Computed values

formula	case	method	remark	surface binding energy of the solute relative to a substitutional site in bulk Mo, negative for binding, for the site inherited from the cleaved boundary [eV]
Ge at the Σ13 (510)[001] symmetric tilt grain boundary in bcc Mo	one solute atom per 0.76 nm²	DFT-r2SCAN	not checked against measurements	-2.23